Calculated properties

r2SCAN+rVV10 gives C13H8N2O5 (No. 43) an E_form of -0.10 eV/atom. r2SCAN gives Ag2 Ga1 Sn1 (No. 11) an EFG tensor eigenvalue Vzz for Sn of -8.95 ×10²¹ V/m² and a Sn quadrupolar asymmetry parameter ηQ of 0.14.